S4TiV (#12) / r2SCAN+rVV10 (remark: the magnetic order is undecided) / magnetic moment: 0.17 μB/atom
PPdRa (#14) / r²SCAN / magnetic moment: 0.00 μB/atom
Ca3H4O5 (#166) / vdW-DF-cx / formation energy: -2.13 eV/atom
Sn-doped Al26Ga20B2N48 under −1% strain / HSE (32% exact exchange) / energy over the unstrained binaries: 98 meV per cation
GeO2 (I41/amd) / r2SCAN+rVV10 / magnetic moment: 0.00 μB/atom
BaAgSb (P63/mmc), (10-12) surface / r²SCAN / surface energy: 0.61 J/m2
TiN: the TiN(001) surface with 1 N, 1 Si and 1 Ti added, structure de82ad / our DFT code (PBEsol) / energy from the start: 3.08 eV
AgCl6Cs2Sb (#166), H interstitial / the study of a defect (r2SCAN+rVV10, against HSE06's band edges) / defect's formation energy in mid-gap, under the growth that favours it: 1.66 eV / formation energy of interstitial H⁺ at the valence-band top: 0.49 eV
Ag2ZrF6 (Pmn21) / r²SCAN / density: 5.37 g/cm³ / energy above competing phases: 24 meV/atom / cohesive energy: 4.63 eV/atom
PrRh3B2 (P6/mmm), (10-10) surface / r²SCAN / surface energy: 2.05 J/m2
InZrTe2 (R3m), (01-15) surface / r2SCAN+rVV10 / surface energy: 0.44 J/m2
AuRhZn2 (#123) / r²SCAN / volume: 14.4 Å³/atom
Tb2Rh3Si5 (C2/c) / r²SCAN / volume: 16.3 Å³/atom
doped diamond (C) sample (dopant B, dopant density 10^18.8/cm³, growth temp. 1700 °C) / VASP (PBEsol with hybrid band edges) / log10 of the holes per cm³: 16.42 / log10 of the solubility per cm³: 19.76 / supersaturation: -0.654 eV
BiTe2 (#12) / r2SCAN+rVV10 / volume: 35.1 Å³/atom
CsRbPtGe (P3m1) / r2SCAN+rVV10 / bulk modulus: 28 GPa / shear modulus: 11 GPa / Young's modulus: 29 GPa